DFT results

[GGA-PBEsol] anti-CdCl2-type dicesium oxide [R-3m], biaxial ε_∥ = -3.6%, (0001) plane: average in-plane normal stress (+ tensile, − compressive) = -1.225 GPa
[GGA-PBE] Ti-Co-Cu compound TiCoCu2 [P4mm], biaxial ε_∥ = +0.5%, (001) plane (remark: doubtful): average in-plane normal stress (+ tensile, − compressive) = 1.369 GPa
[GGA-PBEsol] spinel GeFe2O4, biaxial ε_∥ = +0.75%, (111) plane (remark: doubtful): average in-plane normal stress (+ tensile, − compressive) = 1.532 GPa
[GGA-PBEsol] 6H-SiC [P63mc], +2.4% biaxial strain in the (11-20) plane: average in-plane normal stress (+ tensile, − compressive) = 12.32 GPa
[r²SCAN] indium antimonide In3Sb [Pmm2], biaxial ε_∥ = -2.4%, (100) plane: average in-plane normal stress (+ tensile, − compressive) = -1.642 GPa
[GGA-PBEsol] SnGe3Si2N8 [Pm], +1.6% biaxial strain in the (001) plane: average in-plane normal stress (+ tensile, − compressive) = 4.377 GPa
[GGA-PBE] Sn4Se3S [Pm-3m], +1.2% biaxial strain in the (111) plane: average in-plane normal stress (+ tensile, − compressive) = 0.914 GPa
[DFT-LDA] Cu-Zr compound CuZr [Pm-3m], biaxial ε_∥ = +1.5%, (111) plane (remark: doubtful): average in-plane normal stress (+ tensile, − compressive) = 3.077 GPa
[PBE+D3(BJ)] GePbCSn [P-4m2], biaxial ε_∥ = -2.4%, (001) plane: average in-plane normal stress (+ tensile, − compressive) = -1.690 GPa
[GGA-PBEsol] La-Rh-Ga compound LaRh3Ga2 [P6/mmm], under biaxial strain of +2% in the (0001) plane, other dimensions fixed: average in-plane normal stress (+ tensile, − compressive) = 5.853 GPa
[GGA-PBEsol] ordered Hf0.5Ti0.5O2 [Pmn21], biaxial ε_∥ = -2.4%, (010) plane: average in-plane normal stress (+ tensile, − compressive) = -3.595 GPa
[GGA-PBE] barium tin zirconium oxide BaSnZr2O6 [Pmm2], biaxial ε_∥ = -3.6%, (010) plane: average in-plane normal stress (+ tensile, − compressive) = -9.807 GPa
[rev-vdW-DF2] PdSeS [Pca21], -1.5% biaxial strain in the (010) plane: average in-plane normal stress (+ tensile, − compressive) = -1.804 GPa
[GGA-PBEsol] Cu3Se2Te [P3m1], +3% biaxial strain in the (0001) plane (remark: doubtful): average in-plane normal stress (+ tensile, − compressive) = 3.755 GPa
[GGA-PBE] ordered Ga0.5Al0.5Sb [C2/m], biaxial ε_∥ = +1%, (001) plane: average in-plane normal stress (+ tensile, − compressive) = 1.124 GPa
[GGA-PBEsol] HfTa2Nb2N5 [I4mm], +1.6% biaxial strain in the (001) plane: average in-plane normal stress (+ tensile, − compressive) = 11.73 GPa
[GGA-PBEsol] ordered W0.4Mo0.6N [P-6m2], biaxial ε_∥ = +1.6%, (0001) plane: average in-plane normal stress (+ tensile, − compressive) = 10.29 GPa
[GGA-PBEsol] SnGeSi2O8 [Imm2], +2.4% biaxial strain in the (100) plane, other dimensions held: average in-plane normal stress (+ tensile, − compressive) = 14.24 GPa
[GGA-PBEsol] AuCu3-type ThSn3, biaxial ε_∥ = -3%, (001) plane: average in-plane normal stress (+ tensile, − compressive) = -3.114 GPa
[GGA-PBEsol] Ni-Cu-Al compound NiCuAl [I4mm], biaxial ε_∥ = -1%, (100) plane (remark: doubtful): average in-plane normal stress (+ tensile, − compressive) = 0.050 GPa
[GGA-PBEsol] Au-Cu compound Au3Cu4 [Imm2], biaxial ε_∥ = +1%, (001) plane (remark: doubtful): average in-plane normal stress (+ tensile, − compressive) = 1.308 GPa
[r²SCAN] cobalt platinum nickel silicide CoPt2NiSi4 [Pm], under biaxial strain of -3% in the (010) plane, other dimensions fixed: average in-plane normal stress (+ tensile, − compressive) = -15.17 GPa
[GGA-PBE] silicon(IV) oxide (SiO2) [P6222], biaxial ε_∥ = +2%, (0001) plane: average in-plane normal stress (+ tensile, − compressive) = 2.909 GPa
[GGA-PBE] ordered W0.5Mo0.5O3 [Pmm2], biaxial ε_∥ = +1.2%, (001) plane: average in-plane normal stress (+ tensile, − compressive) = 4.950 GPa